At the r2SCAN+rVV10 level, the reaction S(g) → S(surface) on Ir(111) surface carrying 1.3 adsorbed sulfur atoms per nm², with no termination before adsorption (0.76 nm² slab cell) (remark: this method missed its lab check) shows an average reaction energy from zero to this coverage of -5.76 eV. At the r2SCAN on r2SCAN+rVV10 geometries level, a vacuum-separated HfO2 (001) slab containing 6 cation planes and constructed from the tetragonal structure (space group P42/nmc) (indexed with a = 3.6 Å, b = 3.6 Å, c = 5.2 Å, coverage of 2 NH3 per 25 Å² on each surface) (remark: not checked against measurements; it may have no barrier to the lower form; sensitive to the arrangement of H; only metastable) shows an abs. face-to-face vacuum-level offset of 0.01 eV.